DFT results

Within Stillinger-Weber (force field), monoclinic ordered CdS₀.₅Se₀.₅ (Cm) (Cm order with 50% unlike pairs) is found to have a relative energy vs. the Cm ordering with 44% heteroatomic pairs of -0.776 meV per atom.